Computed values

Calculations on the gas-phase reaction Ru(allyl)2(CO)2 → Ru(allyl)2(CO) + CO with r²SCAN-D4//PBE0-D3(BJ) (remark: this method missed its lab check) yield a bond dissociation energy at 298 K (as an enthalpy) of 169.1 kJ mol⁻¹.
With PBE0-D3(BJ), we obtain for the gas-phase reaction InH3(PMe3) → InH3 + PMe3 (remark: this method missed its lab check) a bond dissociation energy at 298 K (as an enthalpy) of 90.9 kJ mol⁻¹ and an entropy of reaction at 298 K and 1 bar of 131 J/(mol K).
Calculations on the gas-phase reaction GeH3Et → GeH2Et + H with PBE0-D3(BJ) yield a bond dissociation energy at 298 K (as an enthalpy) of 341.6 kJ mol⁻¹ and an entropy of reaction at 298 K and 1 bar of 119 J/(mol K).
Calculations on the gas-phase reaction BiH2(NEt2) → BiH2 + NEt2 with ωB97M(2)//PBE0-D3(BJ) (remark: not checked against measurements) yield a bond dissociation energy at 298 K (as an enthalpy) of 165.4 kJ mol⁻¹.
Calculations on the gas-phase reaction HfCl2(OH)2 → HfCl(OH)2 + Cl with r²SCAN-D4//PBE0-D3(BJ) (remark: not checked against measurements) yield a bond dissociation energy at 298 K (as an enthalpy) of 510.9 kJ mol⁻¹.
With ωB97M-V//PBE0-D3(BJ), we obtain for the gas-phase reaction MgCp(nPr) → MgCp + nPr (remark: not checked against measurements) a bond dissociation energy at 298 K (as an enthalpy) of 257.4 kJ mol⁻¹, a reaction Gibbs free energy at 298 K and 1 bar of 210 kJ mol⁻¹, a reaction Gibbs free energy at 500 K and 1 bar of 176 kJ mol⁻¹ and a reaction Gibbs free energy at 700 K and 1 bar of 142 kJ mol⁻¹.
Calculations on the gas-phase reaction W(CO)5 → W(CO)4 + CO with CCSD(T)//PBE0-D3(BJ) yield a bond dissociation energy at 298 K (as an enthalpy) of 174.9 kJ mol⁻¹.
With r²SCAN-D4//PBE0-D3(BJ), we obtain for the gas-phase reaction BCl(OiPr)2 → B(OiPr)2 + Cl (remark: not checked against measurements) a bond dissociation energy at 298 K (as an enthalpy) of 501.9 kJ mol⁻¹.
Calculations on the gas-phase reaction Sc(NMe2)3 → Sc(NMe2)2 + NMe2 with r²SCAN-D4//PBE0-D3(BJ) (remark: not checked against measurements) yield a bond dissociation energy at 298 K (as an enthalpy) of 339.1 kJ mol⁻¹.
Calculations on the gas-phase reaction CoCl(CO)4 → Co(CO)4 + Cl with CCSD(T)//PBE0-D3(BJ) (remark: a ground state's spin is unsure; a large T1 diagnostic) yield a bond dissociation energy at 298 K (as an enthalpy) of 246.5 kJ mol⁻¹.
Calculations on the gas-phase reaction SnCl(OH)3 → SnCl(OH)2 + OH with r²SCAN-D4//PBE0-D3(BJ) (remark: not checked against measurements) yield a bond dissociation energy at 298 K (as an enthalpy) of 344.2 kJ mol⁻¹.
Calculations on the gas-phase reaction GaHBr2 → GaHBr + Br with ωB97M-V//PBE0-D3(BJ) (remark: not checked against measurements) yield a bond dissociation energy at 298 K (as an enthalpy) of 352.5 kJ mol⁻¹, a reaction Gibbs free energy at 298 K and 1 bar of 312 kJ mol⁻¹, a reaction Gibbs free energy at 500 K and 1 bar of 284 kJ mol⁻¹ and a reaction Gibbs free energy at 700 K and 1 bar of 256 kJ mol⁻¹.